V5GaC2 in Immm, (013)-oriented surface by r2SCAN meta-GGA => surface energy per unit area 2.64 J/m2
orthorhombic LaYO3 in Pnma, (121) surface by r2SCAN+rVV10 => surface energy per unit area 1.32 J/m2
antiperovskite Sc3SnC, (310)-oriented surface by r2SCAN+rVV10 => surface energy per unit area 1.88 J/m2
YAl7N8 in Cm, (010)-oriented surface by r2SCAN meta-GGA => surface energy per unit area 2.09 J/m2
Ta3V7Si6 in Cm, (31-1)-oriented surface by r2SCAN meta-GGA => surface energy per unit area 2.66 J/m2
CaGa2O4 in P21/c, (111) surface by r2SCAN meta-GGA => surface energy per unit area 1.26 J/m2
Sr2Pd3Sb3 in Immm, (001)-oriented surface by r2SCAN meta-GGA => surface energy per unit area 0.71 J/m2
La2Pt3Ge in Pmm2, (101)-oriented surface by r2SCAN meta-GGA => surface energy per unit area 1.12 J/m2
FeSn16(BF4)7F28 in Cm, (001) surface by r2SCAN+rVV10 => surface energy per unit area 0.18 J/m2
RbAu2Bi4 in P42/mnm, (210)-oriented surface by r2SCAN+rVV10 => surface energy per unit area 0.50 J/m2
SrLaAuSi3 in Fmmm, (001) surface by r2SCAN meta-GGA => surface energy per unit area 1.15 J/m2
half-Heusler LaPtBi in F-43m, (210) surface by r2SCAN+rVV10 => surface energy per unit area 1.14 J/m2